Computed values

rSCAN run on palladium (Pd) finished: calculated band gap = 0.0 eV; vs experiment: band gap = 0 eV (a metal, no gap)
LDA run on Li2Al2SiGe [P-4m2] finished: shear modulus (Hill average) = 55.01 GPa, Young's modulus (Hill average) = 129.3 GPa, highest zone-centre vibration of the computed cell = 414.0 cm⁻¹, energy of mixing from LiAlGe and LiAlSi in the F-43m structure = -0.365 meV/atom, Poisson's ratio (Hill average) = 0.176, longitudinal speed of sound in a polycrystal = 7.097 km/s